First-principles data

## adsorbate-free Al (111) facet, C atom (in C12H10Co2O6; bonded to 2 C and 2 Co) of reacted dicobalt hexacarbonyl tert-butylacetylene (rearranged), surface concentration Γ = 0.91 nm⁻²
r²SCAN ΔSCF on r²SCAN+rVV10 geometries results
remark: not checked against measurements; other products may be lower
initial-state part of the C 1s shift (relative to C bonded to 2 C and 2 Co in gaseous CCTBA, after adding the adsorbate-free surface's work function): -0.27 eV

## 4H-silicon carbide, Al_{Si}-B_{Si} complex, 4H polytype, charge 0, on the Si site with 4 C at 1.88 to 1.89 Å and the Si site with 4 C at 1.89 to 1.90 Å, atom: C with 1 B at 1.60 Å, 2 Si at 1.88 Å and 1 Al at 2.05 Å, 1.6 Å from the defect
r²SCAN ΔSCF results
remark: such values missed their lab check
initial-state term of ΔE_B(C 1s) (defective minus perfect crystal, same site): -0.05 eV

## a-SiO2 with OH coverage of 4.1 nm⁻², C atom (bonded to 3 H and Al; one of 2 alike) of intact adsorbed AlMe2(OiPr), surface concentration Γ = 0.69 nm⁻²
r²SCAN ΔSCF on r²SCAN+rVV10 geometries results
remark: not checked against measurements; one small patch, and a learned potential made the glass; the surface is metastable, as it has a lower form; at best metastable, as a reacted form is lower
initial-state part of the C 1s shift (relative to C bonded to 3 H and Al in gaseous AlMe2(OiPr)): 0.09 eV

## p(2×2) asymmetric-dimer phase of clean Si0.5Ge0.5(100), C atom (bonded to F and 2 C; one of 2 alike) of intact adsorbed hexafluorobutadiene, surface concentration Γ = 0.82 nm⁻²
r²SCAN ΔSCF on r²SCAN+rVV10 geometries results
remark: not checked against measurements; one random arrangement of the alloy
initial-state part of the C 1s shift (relative to C bonded to 2 C and F in gaseous C4F6): -0.13 eV